Compound  Symmetry  System  Method  Remark  Result
KLaNBr  R3m  -  GGA-PBEsol  doubtful  reciprocal of the direction-averaged inverse hole effective mass 1.416 m_e
SrCaO2  P-6m2  [1-100] axis strained uniaxially by -1%  PBE+D3  -  reciprocal of the direction-averaged inverse hole effective mass 0.794 m_e; E(ε) − E(0) 0.665 meV/atom; uniaxial stress σ (positive in tension) -1.368 GPa
hafnium silicate  F-43m  -  GGA-PBE  doubtful  reciprocal of the direction-averaged inverse hole effective mass 1.960 m_e
Sr2CrN3  P-1  -  r²SCAN  doubtful  reciprocal of the direction-averaged inverse hole effective mass 1.971 m_e